Calculated properties

orthorhombic Fe$_5$B$_2$ (No. 65), (131) slab / r2SCAN+rVV10 / workfunction 4.46 eV